- titanium substituted for nickel at the (111) twin boundary in MnP-structured NiSi, Ni substitutional site, 1.3 Å off the boundary plane, 1 solute/1.14 nm²: r²SCAN (remark: not checked against measurements) segregation energy from a substitutional site in bulk NiSi (negative if bound) -0.84 eV